crystal, symmetry, method, average ACBN0 Hubbard U on the p orbitals of the most electronegative anion [eV]
Tl₃VSe₄, "I4̄3m, cubic", PBEsol with ACBN0's U's, 3.4